First-principles data

According to r²SCAN, an O atom (bonded to 2 In, 1 Ga and 1 Zn; 3.22 Å from the defect) at an O vacancy (charge 0; the missing O was bonded to 3 In; nearest metals In at 1.9 Å, In at 1.9 Å, In at 2.3 Å, Zn at 3.5 Å and Zn at 3.5 Å) in a-InGaZnO (In:Ga:Zn = 3:1:2) (remark: such values missed their lab check; a learned potential made the glass; the sign means little, as η is near 1) has a ¹⁷O quadrupolar coupling constant C_Q of 1.89 MHz and a quadrupolar asymmetry of 0.90.
At the LAK on r2SCAN geometries level, a Ga atom (bonded to 5 O; 3.72 Å from the defect) at interstitial H (charge -1; as a hydroxyl; nearest metals Zn at 2.5 Å, In at 2.6 Å, In at 2.7 Å, In at 2.7 Å and In at 2.7 Å) in a-InGaZnO4 (cooling rate 3 K/ps) (remark: such values missed their lab check; a learned potential made the glass; metals trap two of the electrons, and in HSE06 such forms are almost never as stable as charge +1; includes a lasting rearrangement of the glass) shows a C_Q (e²qQ/h) of ⁷¹Ga of 22.8 MHz.
At the r²SCAN level, interstitial H in amorphous In-Sn oxide (In:Sn = 9:1) (153-atom sample no. 4) (remark: a learned potential made the glass; not checked against measurements; the RPA puts such levels lower in energy) shows a depth of the (+1/-1) level below the conduction band edge with each charge state at its most stable site and only the hydride counted at -1 of -1.45 eV and a (+1/-1) charge transition level below the conduction band minimum, between the most stable site of each charge state of -1.25 eV.
According to r2SCAN on HSE06 geometries, Ge on Y's site next to Hf on Y's site in cubic Y2O3 (Ia-3) (charge -1, spin 1/2, on the Y site with 6 O at a mean 2.28 Å and the Y site with 6 O at a mean 2.28 Å, about C1 symmetry, nucleus: O with 3 Y at 2.14 to 2.21 Å, 3.39 Å from the atom with the most spin) (remark: the sign means little, as η is near 1) has a ¹⁷O C_Q of 1.40 MHz.